Simulation summary

CaC2-type SrC2 by GW (G0W0@PBE) -> calculated VBM–CBM gap 3.53 eV
lead cadmium sulfide PbCdS2 in R-3m, in the PbCdSe2 lattice by DFT (PBE) -> calculated VBM–CBM gap 1.01 eV
Ga2AlInAsP3 in Cm by HSE06 hybrid DFT -> calculated VBM–CBM gap 2.02 eV
As2Sb2SeTe5 in Pm by HSE06 hybrid DFT (remark: doubtful: the step to a band edge, which was taken from another method's bands, may not hold here) -> calculated VBM–CBM gap 0.34 eV
Mo4S7Se in Pm by HSE06@PBE -> calculated VBM–CBM gap 1.22 eV
ZnGeO2 in Cmc21, at 4.5 GPa by mBJ -> calculated VBM–CBM gap 2.63 eV
intermetallic TaCu in C2/m by LDA (VWN) -> calculated VBM–CBM gap 0.00 eV
MgCuPI in P4/mmm, on the lattice of MgCuPBr by PBE+D3 -> calculated VBM–CBM gap 0.00 eV